PBEsol ΔSCF on r2SCAN geometries predicts that a Pt atom (bonded to 12 Pt at 2.71 to 2.83 Å; 4.5 Å into the electrode from the electrode's outer plane) in a stack of a-Al₂O₃ with Pt(111) top and bottom electrodes (remark: atoms' shifts narrowly missed their lab check; one small model of the interface) has a ΔBE (Pt 4f, vs. electrode-interior mean) of 0.02 eV, an initial-state contribution to the Pt 4f core-level shift relative to the mean line inside the electrode of 0.02 eV and a total minus initial-state Pt 4f core-level shift, both referenced to the mean line inside the electrode of 0.00 eV.